Calculated properties

| compound | space group | functional | result |
|---|---|---|---|
| orthorhombic sodium germanate | Cmc21 | DFT-r2SCAN | elastic modulus c11 118 GPa; elastic modulus c12 54.6 GPa; elastic modulus c13 34.2 GPa; elastic modulus c22 98.3 GPa; elastic modulus c23 37.3 GPa; elastic modulus c33 88.2 GPa |
| monoclinic KSn(CO3)(PO4) | P21 | DFT-r2SCAN | NN C–O separation 1.23 Å; NN P–O separation 1.53 Å; NN Sn–O separation 2.01 Å; NN K–O separation 2.76 Å |
| orthorhombic Co6CuGa5 | Immm | DFT-r2SCAN | density of states at the Fermi energy 0.37 per eV per atom |
| monoclinic C12H6N18ORb2 | C2/c | r²SCAN+rVV10 shifted to the HSE06 gap | direct absorption edge (α = 1 μm⁻¹) 4.68 eV; computed absorption onset energy minus bandgap 0.00 eV; direct absorption edge (α = 10 μm⁻¹) 4.69 eV; absorption coefficient at 589 nm from direct transitions 0.00 per μm; η_max of an ideal 0.5 μm thick solar cell (direct transitions only) 0.0 % |